Formula, Space group, Case, Method, Remark, Result
RbKS, Pnma, P on S's site, r2SCAN+rVV10 with HSE06 band edges, -, (0/1-) thermodynamic transition level above the valence band edge 2.12 eV; (0/1-) thermodynamic transition level below the conduction band edge 1.29 eV
WC-type NbN, P-6m2, dilute C solute on N's site, DFT-r2SCAN, -, solution energy referenced to the solute chemical potential at saturation 0.52 eV; volume change 0.9 Å³ per solute atom
AuAgCl4, C2/c, Ag on the Au site, r2SCAN+rVV10 with HSE06 band edges, further charges may be stable, FWHM at room temperature of the luminescence from hole capture by a centre of charge -1 0.33 eV
Zr3Zn3C, Fd-3m, "(110) surface, ending in half a plane of ZnC over 2 Zr", DFT-r2SCAN, -, surface formation energy 1.98 J m⁻²